LDA on r²SCAN geometries run on hexagonal AlN (space group P6_3mc, hexagonal), intrinsic I_1 fault on the (0001) plane, 3% compressive strain normal to the plane, including the work done against the constant normal stress finished: potential energy offset for electrons across the fault, cation-face side minus anion-face side = -0.396 eV
PBEsol on r²SCAN geometries run on cubic SiC (space group F-43m, cubic), CTB on (111), rotational twin, 3% compressive strain normal to the plane, including the work against the corresponding constant stress finished: potential energy offset for electrons across the fault, cation-face side minus anion-face side = 0.168 eV